DFT results

1. (101)-oriented BeCdSi2As4 surface [#82], outermost layer As, subsurface Be, from the bulk band edges: HSE06 hybrid DFT ionization potential (IP) 5.25 eV
2. HgCd2Se3 [#9], substitutional F on the Se site, 4a position (0.37, 0.42, 0.12), optimal growth conditions for forming this defect: r²SCAN+rVV10 with HSE06 band edges E_form at the VBM (q = +1) 0.23 eV, E_form at the VBM (q = 0) 1.16 eV, E_form at the VBM (q = -1) 2.31 eV